{"formula": "the gas-phase dissociative ionization e⁻ + MoH2F2 → MoH2F⁺ (rearranged) + F + 2 e⁻", "xc": "PBE0-D3(BJ)//ωB97X-D3(BJ)", "remark": "not checked against measurements; a ground state's spin is unsure", "thermochemical threshold at 0 K [eV]": 13.44}
{"formula": "fluorinated (001)-oriented m-HfO₂ slab with 7.6 bridge-bonded F atoms per nm²", "case": "C atom (bonded to 3 H and O) of intact adsorbed MeOH, 0.95 nm⁻² coverage", "xc": "r2SCAN on r2SCAN+rVV10 geometries", "remark": "one of several forms of this termination; the surface is metastable, as it has a lower form", "atoms-in-molecules (AIM) charge on C in the ground state [e]": 0.41, "Bader charge on core-ionised C, counting the hole's positive charge [e]": -0.60, "Bader electron gain ΔN of the adsorbate in response to core ionization (overestimates the transferred charge)": 0.12}
{"formula": "Al(N(CH₃)₂)2F adsorbed on the Al/Co-terminated CoAl(110) surface", "xc": "rev-vdW-DF2", "nearest-neighbour Al_ads–Co_surf distance [Å]": 2.38, "minimum Al-Al bond length between adsorbate and surface [Å]": 2.87, "nearest-neighbour N_ads–Al_surf distance [Å]": 2.06, "d(Al–N) in the adsorbate [Å]": 1.97, "d(C–N) in the adsorbate [Å]": 1.48, "d(Al–F) in the adsorbate [Å]": 1.69}
{"formula": "OH-terminated α-cristobalite SiO₂(101) bearing 4.9 single Si–OH groups per square nanometer", "case": "Cl atom (in Cl3HfMgO; bonded to Hf) of the adsorbed product of the step Mg-O-H* + HfCl4 → Mg-O-HfCl3* + HCl (earlier: MgCp2 binds at O-H and loses Cp as CpH, then H2O replaces the grafted group's Cp with OH, releasing CpH), 0.61 nm⁻² coverage", "xc": "HSE06 ΔSCF on r2SCAN+rVV10 geometries", "remark": "not checked against measurements; the product may have lower forms", "Cl 2p3/2 CLS vs. Hf-bonded Cl in gas-phase HfCl₄ [eV]": -1.25}
{"formula": "aqueous TaO(OH)₂-OTaO(OH)₂ + OH⁻ reaction (Ta–O cleavage, Ta₂O₅ cluster model)", "case": "hydrolysis in 1 M etchant with 3 extra explicit solvent waters", "xc": "LC-ωPBE-D3(BJ)/SMD//B3LYP-D4", "remark": "this method missed its lab check; includes the metal's uptake of water; the metal may hold too few waters; forms with a further bridge, which can be much lower, were left out", "free energy of the pre-reaction complex with respect to the isolated reactants at 25 °C [kJ/mol]": -119.0, "relative Gibbs free energy of the Ta–O cleavage TS at 25 °C (separated reactants = 0) [kJ/mol]": -40.3, "Gibbs free energy of the product complex relative to the separated reactants at 25 °C [kJ/mol]": -58.0}
{"formula": "Cu3Sn", "sg": "P63/mmc", "case": "r2SCAN structure", "xc": "r2SCAN+SOC", "v_F (Fermi-surface average) [×10⁵ m/s]": 10.8}
{"formula": "Ir", "sg": "Fm-3m", "case": "free-standing 0.67 nm thick (111) film, 3 atomic layers, with 7.8 O atoms/nm² adsorbed in an ordered layer on the top face, 300 K, current along [1-21]", "xc": "RPBE on rescaled r2SCAN geometries", "remark": "not checked against measurements; functionals differ widely on its moments", "ballistic electrical conductance per unit transverse length [G₀/nm]": 13.3, "ballistic electrical conductance divided by cross-section area [×10¹⁵ S/m²]": 1.54, "bulk-normalized ballistic conductance per area": 0.777, "σ/σ_bulk in the constant relaxation time approximation with τ = τ_bulk": 0.483, "ballistic conductance ratio G/G_clean (same crystallographic direction)": 0.761}
{"formula": "amorphous In-Ga-O with In:Ga = 2:1", "case": "O atom (bonded to 2 In and 1 Ga at 1.86 to 2.19 Å), melt-quench model no. 2, without defects", "xc": "r2SCAN with semicore states", "remark": "such values missed their lab check; a learned potential made the glass", "¹⁷O C_Q [MHz]": 5.45}
{"formula": "bare, unpassivated (110) NiAl", "case": "surface Al atom (bonded to 6 Ni and 4 Al, and to C of the adsorbate; level with the adsorbate-free surface's top heavy atom; one of 2 alike) beside intact adsorbed CF, 1.08 nm⁻² coverage", "xc": "r2SCAN ΔSCF on r2SCAN+rVV10 geometries", "remark": "its lab check passed, but had no case like this; at best metastable, as a reacted form is lower", "Al 2p3/2 chemical shift referenced to the substrate's own Al 2p3/2 line [eV]": 0.10, "Al 2p3/2 XPS shift due to initial-state effects, measured from the substrate's own peak [eV]": 0.29, "Al 2p3/2 XPS shift due to final-state effects, measured from the substrate's own peak [eV]": -0.19}
{"formula": "bare Ru(0001)", "case": "C atom (in CO; bonded to O, and to 3 Ru of the surface) of reacted tricarbonyl(1,3-cyclohexadiene)ruthenium (split into C8H8O2Ru (on Ru) and CO (on Ru)), coverage 0.99 per nm²", "xc": "r2SCAN ΔSCF on r2SCAN+rVV10 geometries", "remark": "not checked against measurements; other products may be lower", "core-level C 1s binding-energy shift (relative to C bonded to O and Ru in gaseous Ru(chd)(CO)3, after adding the adsorbate-free surface's work function) [eV]": -2.96, "initial-state part of the C 1s shift (relative to C bonded to O and Ru in gaseous Ru(chd)(CO)3, after adding the adsorbate-free surface's work function) [eV]": 0.06, "final-state (screening) part of the C 1s shift (relative to C bonded to O and Ru in gaseous Ru(chd)(CO)3, after adding the adsorbate-free surface's work function) [eV]": -3.02}
{"formula": "AlH₃ adsorbed on the (110) facet of Al₃Ti with Al as the terminating layer", "xc": "detailed balance with unit sticking on optB88-vdW//rev-vdW-DF2", "remark": "the same calculation in rev-vdW-DF2 missed its lab check on binding energies", "log10 k_des(200 °C) in s⁻¹": -2.5, "log10 k_des(300 °C) in s⁻¹": 0.8, "log10 k_des(400 °C) in s⁻¹": 3.1}
{"formula": "SrTiO₃/BaTiO₃ superlattice (perovskite structure, (111) orientation)", "case": "3 and 1 cation planes in turn, stress-free, space group Cm", "xc": "r2SCAN+rVV10", "remark": "not checked against measurements", "fraction of O character at the top of the valence band": 0.99, "normalized projection of the CBM onto Ti atoms": 0.92, "normalized projection of the CBM onto O atoms": 0.05}
{"formula": "AlN", "sg": "P6₃mc, No. 186", "case": "WZ, [0001] tension, other σ_ij = 0", "xc": "r2SCAN", "minimum phonon frequency over q-points commensurate with a small supercell at a tensile strain of 15% (excluding acoustic modes at Γ, imaginary given as negative) [THz]": 4.68}
{"formula": "the gas-phase ion-pair formation e⁻ + WF2Cl4 → WF2Cl3⁺ + Cl⁻ + e⁻", "xc": "r2SCAN-D4//ωB97X-D3(BJ)", "remark": "not checked against measurements", "thermochemical threshold at 0 K [eV]": 7.56}
{"formula": "gas-phase reaction AlCl2(OMe) → AlHCl2 + HCHO", "xc": "r2SCAN-D4//PBE0-D3(BJ)", "remark": "not checked against measurements", "ΔH_rxn at 298 K [kJ/mol]": 220.8}
{"formula": "the gas-phase dissociative electron attachment e⁻ + SnMe3(vinyl) → SnMe3 + C2H3⁻", "xc": "ωB97M-V//ωB97X-D3(BJ)", "remark": "not checked against measurements", "thermochemical threshold at 0 K [eV]": 2.61}
{"formula": "bixbyite In2O3", "sg": "Ia-3", "case": "F on O's site next to a vacancy of In, charge -1, spin 1/2, on the In site with 6 O at a mean 2.19 Å, about C1 symmetry, nucleus: O with 3 In at 2.10 to 2.11 Å, 2.99 Å from the atom with the most spin", "xc": "r2SCAN on HSE06 geometries", "remark": "this charge is never the stable one", "¹⁷O NQCC [MHz]": 3.51, "integrated spin magnetization in the atom's Voronoi volume [electrons]": 0.053}
{"formula": "diamond (C)", "case": "substitutional K impurity (KC), charge state +1, 2 unpaired electrons, free-carrier scattering neglected, defect concentration 1 × 10²⁰ cm⁻³", "xc": "r2SCAN + T-matrix and Boltzmann transport", "remark": "this method missed its lab check on dopants that give free carriers; leaves out scattering by the defect's spin or reorientation", "κ_L at 200 K [W/(m K)]": 1020, "κ_L at 400 K [W/(m K)]": 451, "κ_L at 600 K [W/(m K)]": 380}
{"formula": "appearance of Cl⁺ from gaseous InCl₃(PH₃) under electron impact (co-products: InCl₂(PH₃) + 2 e⁻)", "xc": "B2GP-PLYP-D3(BJ)//ωB97X-D3(BJ)", "remark": "not checked against measurements", "thermochemical threshold at 0 K [eV]": 16.78}
{"formula": "3C-SiC", "sg": "F4̄3m, No. 216", "case": "Cu replacing Si (CuSi), neutral defect with 3 unpaired electrons, concentration 1 × 10²⁰ cm⁻³", "xc": "PBEsol (partly with r2SCAN force constants) + T-matrix and Boltzmann transport", "remark": "the same calculation in r2SCAN missed its lab check; leaves out scattering by the defect's spin or reorientation; may not be converged in the phonon mesh; from a small supercell, whose images affect the defect strongly", "reduction in lattice thermal conductivity at 300 K [%]": 55, "added lattice thermal resistivity Δ(1/κ_L) at 300 K [m K/kW]": 2.5}
{"formula": "amorphous indium gallium zinc oxide with an atomic ratio of In:Ga:Zn = 2:2:1", "case": "O atom (bonded to 1 In, 1 Ga and 1 Zn; 3.04 Å from the defect) at interstitial H (charge +1; as a hydroxyl; nearest metals Zn at 2.4 Å, In at 2.6 Å, In at 2.7 Å, Zn at 2.8 Å and Ga at 2.9 Å)", "xc": "LAK on r2SCAN geometries", "remark": "such values missed their lab check; a learned potential made the glass", "¹⁷O C_Q [MHz]": 5.19}
{"formula": "interstitial H in amorphous In-Ga-Zn oxide (In:Ga:Zn = 1:3:6)", "xc": "HISS", "remark": "a learned potential made the glass; not checked against measurements; some of its traps are shallow in r2SCAN, and may ionise in a larger cell", "SD over samples of the (+1/-1) charge-transition level between the most stable sites of each charge [eV]": 0.25}
{"formula": "Ru adatom at a close-packed Rh(100) step", "xc": "r2SCAN+rVV10", "remark": "this method missed its lab check on metal adatoms; the program warned about an electronic state; functionals disagree on its spin; the slab's magnetism may be an artefact", "adsorption energy at the step foot, relative to the free atom (negative = bound) [eV]": -5.917}
{"formula": "α-Al₂O₃", "sg": "R3̄c, No. 167", "case": "F replacing O (FO), q = +1, point group C2", "xc": "r2SCAN", "average distance between the defect F atom and 2 neighboring Al atoms [Å]": 1.936, "total spin moment m_spin [Bohr magnetons]": 0}